hydroxylated (0001) face of hexagonal La2O3 at an areal OH density of 10.0 nm⁻², MoCl5 adsorbed, 1.20 nm² supercell | transition-state theory on HSE06-D3(BJ)//r²SCAN+rVV10 (remark: not checked against measurements; includes a rearrangement of the surface; the slab has a lower form; the surface has many forms, and lower ones may exist) | Arrhenius activation energy of molecular desorption (250 °C) 4.74 eV | log10 of the rate constant of molecular desorption in s⁻¹ (150 °C) -37.6 | log10 of the rate constant of molecular desorption in s⁻¹ (250 °C) -26.8 | log10 of the rate constant of molecular desorption in s⁻¹ (350 °C) -19.4 | log10 of the rate constant of molecular desorption in s⁻¹ (450 °C) -14.2
clean Ru(0001) surface, H2 adsorbed on a full inhibitor layer of CF3COOH (bound by CF3COOH → C2O2F3* + ½ H2; 6.3 per nm²), 1.57 nm² supercell | transition-state theory on optB88-vdW//r²SCAN+rVV10 (remark: r2SCAN+rVV10 missed its lab check on layers' densities and losses) | Arrhenius activation energy of molecular desorption (250 °C) 0.31 eV | log10 of the rate constant of molecular desorption in s⁻¹ (150 °C) 11.6 | log10 of the rate constant of molecular desorption in s⁻¹ (250 °C) 12.3 | log10 of the rate constant of molecular desorption in s⁻¹ (350 °C) 12.8 | log10 of the rate constant of molecular desorption in s⁻¹ (450 °C) 13.1
methylated amorphous SiO2 as a model for SiOCH, with 2.8 Si–CH3 nm⁻² and 1.4 OH nm⁻², bis(1-dimethylamino-2-propoxo)copper adsorbed, 1.45 nm² supercell | transition-state theory on rev-vdW-DF2//r²SCAN+rVV10 (remark: not checked against measurements; one patch of a glass that a learned potential made; the slab may have a lower form) | Arrhenius activation energy of molecular desorption (250 °C) 1.21 eV | log10 of the rate constant of molecular desorption in s⁻¹ (150 °C) 4.7 | log10 of the rate constant of molecular desorption in s⁻¹ (250 °C) 7.4 | log10 of the rate constant of molecular desorption in s⁻¹ (350 °C) 9.3 | log10 of the rate constant of molecular desorption in s⁻¹ (450 °C) 10.6
bare c-TaN(100) (distorted), bis(acetylacetonato)dioxomolybdenum adsorbed, 1.54 nm² supercell | transition-state theory on optB88-vdW//r²SCAN+rVV10 (remark: not checked against measurements; a structure isn't fully relaxed; crowded by its periodic images; its electronic state is in doubt; the adsorbed molecule has a nearly broken bond; the ideal slab's distortion is peculiar to this cell) | Arrhenius activation energy of molecular desorption (250 °C) 7.48 eV | log10 of the rate constant of molecular desorption in s⁻¹ (150 °C) -65.4 | log10 of the rate constant of molecular desorption in s⁻¹ (250 °C) -48.4 | log10 of the rate constant of molecular desorption in s⁻¹ (350 °C) -36.8 | log10 of the rate constant of molecular desorption in s⁻¹ (450 °C) -28.5
a-HfO2 with 6.7 F/nm², MoCl5 adsorbed on a full inhibitor layer of butanethiol (bound by BuSH + F* → C4H9S* + HF; 4.2 per nm²), less one molecule per cell,, 1.19 nm² supercell | transition-state theory on HSE06-D3(BJ)//r²SCAN+rVV10 (remark: not checked against measurements; one patch of a glass that a learned potential made; the slab has a lower form; with estimated vibrations) | Arrhenius activation energy of molecular desorption (400 °C) 1.11 eV | log10 of the rate constant of molecular desorption in s⁻¹ (250 °C) 7.8 | log10 of the rate constant of molecular desorption in s⁻¹ (400 °C) 10.2 | log10 of the rate constant of molecular desorption in s⁻¹ (550 °C) 11.8
TiN(111), with a full layer of O in the places of the next N, and H on one O in three, carrying the product of O-H* + CoCp2 → O-Co(C5H5)* + CpH, H2 adsorbed, 0.93 nm² cell | transition-state theory on r²SCAN+rVV10 (remark: not checked against measurements; the precursor's own reaction is doubtful) | Arrhenius activation energy of molecular desorption (250 °C) 0.00 eV | log10 of the prefactor of molecular desorption in s⁻¹ (250 °C) 12.7 | log10 of the rate constant of molecular desorption in s⁻¹ (150 °C) 12.6 | log10 of the rate constant of molecular desorption in s⁻¹ (250 °C) 12.7 | log10 of the rate constant of molecular desorption in s⁻¹ (350 °C) 12.7 | log10 of the rate constant of molecular desorption in s⁻¹ (450 °C) 12.6
clean W(110) surface, (cyclopentadienyl)trimethoxohafnium adsorbed on a full inhibitor layer of aniline (bound by aniline → C6H6N* + ½ H2; 2.7 per nm²), 1.48 nm² supercell | transition-state theory on rev-vdW-DF2//r²SCAN+rVV10 (remark: not checked against measurements; with estimated vibrations) | Arrhenius activation energy of molecular desorption (250 °C) 0.64 eV | log10 of the rate constant of molecular desorption in s⁻¹ (150 °C) 10.7 | log10 of the rate constant of molecular desorption in s⁻¹ (250 °C) 12.2
a-Al2O3 slab with 7.2 surface OH per nm², bis(acetylacetonato)dicarbonylruthenium adsorbed, 2.22 nm² supercell | transition-state theory on r²SCAN+rVV10 (remark: not checked against measurements; one patch of a glass that a learned potential made; the slab has a lower form) | Arrhenius activation energy of molecular desorption (250 °C) 1.38 eV | log10 of the prefactor of molecular desorption in s⁻¹ (250 °C) 21.0 | log10 of the rate constant of molecular desorption in s⁻¹ (150 °C) 4.6 | log10 of the rate constant of molecular desorption in s⁻¹ (250 °C) 7.7 | log10 of the rate constant of molecular desorption in s⁻¹ (350 °C) 9.8 | log10 of the rate constant of molecular desorption in s⁻¹ (450 °C) 11.4
β-Si3N4(0001) with 6.0 Si-H and 6.0 NH per nm², bis(cyclopentadienyl)ruthenium adsorbed, 1.50 nm² cell | transition-state theory on ωB97M-V//r²SCAN+rVV10 (remark: not checked against measurements) | Arrhenius activation energy of molecular desorption (250 °C) 0.64 eV | log10 of the rate constant of molecular desorption in s⁻¹ (150 °C) 9.0 | log10 of the rate constant of molecular desorption in s⁻¹ (250 °C) 10.5 | log10 of the rate constant of molecular desorption in s⁻¹ (350 °C) 11.5 | log10 of the rate constant of molecular desorption in s⁻¹ (450 °C) 12.2
disordered RuO2 layer on Ru(0001), with 3.8 OH per nm² (a model of ruthenium's native oxide), dichlorobis(cyclopentadienyl)hafnium adsorbed, 1.57 nm² cell | transition-state theory on optB88-vdW//r²SCAN+rVV10 (remark: not checked against measurements; includes a rearrangement of the surface; its electronic state is in doubt; one patch of a glass that a learned potential made) | Arrhenius activation energy of molecular desorption (250 °C) 1.41 eV | log10 of the rate constant of molecular desorption in s⁻¹ (150 °C) 1.4 | log10 of the rate constant of molecular desorption in s⁻¹ (250 °C) 4.6 | log10 of the rate constant of molecular desorption in s⁻¹ (350 °C) 6.8 | log10 of the rate constant of molecular desorption in s⁻¹ (450 °C) 8.4
a-MoO3 surface (4.1 OH nm⁻²) representing the native oxide of molybdenum, tricarbonyl(trimethylenemethane)ruthenium adsorbed on a full inhibitor layer of aniline (bound by aniline + OH* → C6H6N* + H2O; 2.7 per nm²), 1.46 nm² supercell | transition-state theory on HSE06-D3(BJ)//r²SCAN+rVV10 (remark: not checked against measurements; one patch of a glass that a learned potential made; with estimated vibrations) | Arrhenius activation energy of molecular desorption (250 °C) 0.75 eV | log10 of the rate constant of molecular desorption in s⁻¹ (150 °C) 8.6 | log10 of the rate constant of molecular desorption in s⁻¹ (250 °C) 10.3 | log10 of the rate constant of molecular desorption in s⁻¹ (350 °C) 11.5
wurtzite CoO(0001) with 5.7 bridging OH per nm² (a model of cobalt's native oxide), Mo(C6H6)2 adsorbed, 1.40 nm² cell | transition-state theory on rev-vdW-DF2//r²SCAN+rVV10 (remark: not checked against measurements; a structure isn't fully relaxed; this method nearly closes the oxide's gap) | Arrhenius activation energy of molecular desorption (250 °C) 0.55 eV | log10 of the rate constant of molecular desorption in s⁻¹ (150 °C) 10.0 | log10 of the rate constant of molecular desorption in s⁻¹ (250 °C) 11.3 | log10 of the rate constant of molecular desorption in s⁻¹ (350 °C) 12.1 | log10 of the rate constant of molecular desorption in s⁻¹ (450 °C) 12.7